DFT results

formula & symmetry & system & method & remark & phononic thermal conductivity kph at 200 K [W/mK] & phononic thermal conductivity kph at 400 K [W/mK] & phononic thermal conductivity kph at 600 K [W/mK] \\
\hline
diamond (carbon) & - & Fe substitutional, defect charge +1, spin moment 1 μB, 1×10²⁰ defects per cm³, phonon-electron scattering not included & r2SCAN + T-matrix and Boltzmann transport & this method missed its lab check on dopants that give free carriers; leaves out scattering by the defect's spin or reorientation & 986 & 529 & 450 \\
zinc telluride & - & H in an interstitial position, charge state -1, free-carrier scattering neglected, defect concentration 1 × 10²⁰ cm⁻³ & PBEsol (partly with r2SCAN force constants) + T-matrix and Boltzmann transport & the same calculation in r2SCAN missed its lab check on dopants that give free carriers; the defect's scattering is probably a little low; rough, as an atom is too loosely held to be harmonic & 9.76 & 6.16 & 4.44 \\
ZnInGaO4 & R3m & Co on Zn's site, ordered model, charge +1, 4 unpaired electrons, no free-carrier scattering, 1e20 defects/cm³, averaged over directions & HSE06 (partly with r2SCAN force constants) + T-matrix and Boltzmann transport & the same calculation in r2SCAN missed its lab check on dopants that give free carriers; the defect's scattering is probably a little low; leaves out scattering by the defect's spin or reorientation; the change in the bonds probably reaches beyond the atoms calculated; the real, disordered material conducts heat much less well & 37.5 & 16.0 & 10.2 \\
β-gallium sesquioxide & - & N in an interstitial position, neutral defect, S = 1/2, concentration 1 × 10²⁰ cm⁻³, directionally averaged & r2SCAN + T-matrix and Boltzmann transport & this method missed its lab check; leaves out scattering by the defect's spin or reorientation & 26.3 & 12.3 & 8.13 \\
wurtzite ZnO & P63mc & Cu on Zn's site, charge +1, 2 unpaired electrons, no free-carrier scattering, 1e20 defects/cm³, averaged over directions & PBEsol (partly with r2SCAN force constants) + T-matrix and Boltzmann transport & the same calculation in r2SCAN missed its lab check on dopants that give free carriers; the defect's scattering is probably a little low; leaves out scattering by the defect's spin or reorientation; the change in the bonds probably reaches beyond the atoms calculated; from a small supercell, whose images affect the defect strongly; sensitive to a small gap between the defect's levels & 55.5 & 26.6 & 16.7 \\
3C-carborundum & - & Cl-for-C substitution, defect charge +2, spin moment 1 μB, 1×10²⁰ defects per cm³, phonon-electron scattering not included & r2SCAN + T-matrix and Boltzmann transport & this method missed its lab check on dopants that give free carriers; the defect's scattering is probably a little low; leaves out scattering by the defect's spin or reorientation; may not be converged in the phonon mesh & 369 & 186 & 129 \\